DFT results

Q: What does r2SCAN+U+rVV10 give for BaMnSn$_2$F$_8$ (No. 2)?
A: The Sn 5p PDOS per atom integrated over occupied states is 0.9, the VBM-referenced center of mass of the occupied Sn 5p partial DOS is -4.31 eV, the F 2p PDOS per atom integrated over occupied states is 5.7 and the VBM-referenced center of mass of the occupied F 2p partial DOS is -4.36 eV.

Q: What does r²SCAN give for Y$_4$Fe$_3$IrSi$_4$ (No. 115)?
A: The Y 4d PDOS per atom integrated over occupied states is 2.2, the Y 4d-band center vs. E$_F$ (occupied states) is -2.24 eV, the Fe 3d PDOS per atom integrated over occupied states is 6.9, the Fe 3d-band center vs. E$_F$ (occupied states) is -2.22 eV, the Ir 5d PDOS per atom integrated over occupied states is 8.1 and the Ir 5d-band center vs. E$_F$ (occupied states) is -3.72 eV.

Task: estimate the r²SCAN result for Nb2InC MAX phase (P63/mmc).
Answer: Nb 4d PDOS per atom integrated over occupied states 4.1, Nb 4d-band center vs. E$_F$ (occupied states) -3.14 eV, In 5s PDOS per atom integrated over occupied states 1.1, In 5s-band center vs. E$_F$ (occupied states) -6.04 eV, In 5p PDOS per atom integrated over occupied states 2.1 and In 5p-band center vs. E$_F$ (occupied states) -3.31 eV

Q: What does r²SCAN give for AgC3O4N (Pbca)?
A: The N 2p PDOS per atom integrated over occupied states is 1.9 and the VBM-referenced center of mass of the occupied N 2p partial DOS is -8.55 eV.

Task: estimate the r2SCAN+rVV10 result for KMnBi (No. 129).
Answer: Bi 6p PDOS per atom integrated over occupied states 4.5 and VBM-referenced center of mass of the occupied Bi 6p partial DOS -1.86 eV

Q: What does r2SCAN+rVV10 give for Y$_4$SbTe$_2$S (No. 10)?
A: The Te 5s PDOS per atom integrated over occupied states is 1.6, the Te 5s-band center vs. E$_F$ (occupied states) is -12.54 eV, the Te 5p PDOS per atom integrated over occupied states is 4.6, the Te 5p-band center vs. E$_F$ (occupied states) is -4.17 eV, the S 3p PDOS per atom integrated over occupied states is 4.6 and the S 3p-band center vs. E$_F$ (occupied states) is -5.52 eV.

Q: What does r2SCAN+rVV10 give for C$_4$H$_{10}$Cl$_2$S$_2$Zn (No. 14)?
A: The Cl 3p PDOS per atom integrated over occupied states is 5.7 and the VBM-referenced center of mass of the occupied Cl 3p partial DOS is -1.31 eV.

Task: estimate the r²SCAN result for SmZn$_5$ (No. 191).
Answer: Sm 5d PDOS per atom integrated over occupied states 3.0, Sm 5d-band center vs. E$_F$ (occupied states) -2.17 eV, Zn 3d PDOS per atom integrated over occupied states 10 and Zn 3d-band center vs. E$_F$ (occupied states) -7.69 eV

Q: What does r²SCAN give for CsCr3Se3 (P63/m)?
A: The Cs 5p PDOS per atom integrated over occupied states is 6.0, the VBM-referenced center of mass of the occupied Cs 5p partial DOS is -8.92 eV, the Cr 3d PDOS per atom integrated over occupied states is 4.9, the VBM-referenced center of mass of the occupied Cr 3d partial DOS is -1.62 eV, the Se 4p PDOS per atom integrated over occupied states is 4.8 and the VBM-referenced center of mass of the occupied Se 4p partial DOS is -3.14 eV.

Task: estimate the r2SCAN+rVV10 result for HgH (Fddd).
Answer: Hg 5d PDOS per atom integrated over occupied states 10, Hg 5d-band center vs. E$_F$ (occupied states) -6.59 eV, H 1s PDOS per atom integrated over occupied states 1.0 and H 1s-band center vs. E$_F$ (occupied states) -7.05 eV

Q: What does r²SCAN give for Ni$_{12}$Zn$_3$Ga (No. 123)?
A: The Ga 4p PDOS per atom integrated over occupied states is 2.6 and the Ga 4p-band center vs. E$_F$ (occupied states) is -4.35 eV.

Task: estimate the r2SCAN+rVV10 result for FrBeCl$_3$ (No. 12).
Answer: Cl 3p PDOS per atom integrated over occupied states 5.5 and VBM-referenced center of mass of the occupied Cl 3p partial DOS -1.21 eV